{"compound": "orthorhombic AlZr4C2", "space_group": "Cmcm", "system": "(001) slab", "method": "DFT-r2SCAN", "surface energy [J/m²]": 1.9}
{"compound": "orthorhombic lanthanum scandium oxide", "system": "gap: HSE06, wavelength: 589, thickness: 500", "method": "r2SCAN with independent particles and HSE06's gap", "spread of the onset of absorption between polarisations [eV]": 0.21, "absorption coefficient at 589 nm [per μm]": 0.00, "limiting solar efficiency of a film 500 nm thick [%]": 0.0, "electronic permittivity by independent particles": 4.17, "Abbe number": 42.2}